PBEsol gives MnNiAl in P4/nmm a mean atomic volume of 11.3 Å³/atom.